Calculated properties

With r²SCAN, we obtain for Ag diffusion by exchange with a vacancy in vanadium aluminum carbide [P6₃/mmc] (on Al's site, paired with a vacancy of Al) (remark: not checked against measurements) an Eb(solute–vacancy), with Eb > 0 for attraction of -0.09 eV.
With optB86b-vdW on r²SCAN geometries, we obtain for V migration by the vacancy mechanism in Ta2AlC [P63/mmc] (on Al's site, paired with a vacancy of Al) (remark: not checked against measurements; a lower resting form in this method isn't counted) an Eb(solute–vacancy), with Eb > 0 for attraction of -0.07 eV.